MoSeTe in P63mc, sheet, 3 layers; rev-vdW-DF2; mean nearest-neighbour (NN) spacing: 2.610 angstrom; vertical distance between the top and bottom atoms: 17.03 angstrom; average spacing between neighboring layers: 6.769 angstrom